{"formula": "ordered Hf0.5Zr0.5O2", "sg": "No. 7", "case": "Si(Hf)–Al(Hf), polar orthorhombic phase, Hf and Zr in alternate (001) planes, charge 0, spin 1/2, about C1 symmetry, nucleus: Zr with 7 O at 2.02 to 2.37 Å, 2.15 Å from the atom with the most spin", "xc": "HSE", "remark": "a lower, rearranged state exists; the isotropic part is numerically unsure by about 3 MHz; the isotropic part lacks core polarization", "⁹¹Zr isotropic hyperfine coupling constant [MHz]": 7.38}
{"formula": "gas-phase reaction MoClF3 + HF → MoF4 + HCl", "xc": "PBE0-D3(BJ)//ωB97X-D3(BJ)", "remark": "the same calculation in ωB97M-V missed its lab check on activation energies", "enthalpic barrier at 298 K from infinitely separated reactants along the triplet reaction path [kJ/mol]": 33.9}